[r2SCAN meta-GGA] Cs4CdZnPb2 (space group C2/m, No. 12): mean atomic volume = 46.7 Å³ per atom
[r2SCAN meta-GGA] Pt5AgZn4 (space group P4/mmm, No. 123): mean atomic volume = 14.6 Å³ per atom
[r2SCAN+rVV10] BaMgAgSb2 (space group I-4m2, No. 119): mean atomic volume = 28.4 Å³ per atom
[r2SCAN meta-GGA] CrCoRh (space group Cmcm, No. 63): mean atomic volume = 12.7 Å³ per atom
[r2SCAN+rVV10] C32H36N8O2Tl2 (space group P-1, No. 2): mean atomic volume = 9.5 Å³ per atom
[r2SCAN meta-GGA] Sr2Ir3PdAs4 (space group P-4m2, No. 115): mean atomic volume = 19.1 Å³ per atom
[r2SCAN meta-GGA] Sr2Rh3IrSn4 (space group P-4m2, No. 115): mean atomic volume = 22.2 Å³ per atom
[r2SCAN meta-GGA] FeCu5 (space group C2/m): mean atomic volume = 11.6 Å³ per atom